Calculated properties

Compound & Space group & Case & Method & Mean density of states in a window of roughly ±0.4 eV centred on EF [states/eV per atom] \\
\hline
Ca2Ir2GaSi & P4mm & - & rev-vdW-DF2 & 0.422 \\
Ba2PtZn2 & C2/m & Ni substituting for Pt, 1 in 6 & HSE06 & 0.559 \\
Al1 Ca1 Cu2 S4 & I-42m, tetragonal & neutral aluminum vacancy (V_Al), 32-atom cell & PBEsol & 0.456 \\
Ti3Ga2N & P4132 & C substituting for N, 1 in 4 & PBEsol & 0.730 \\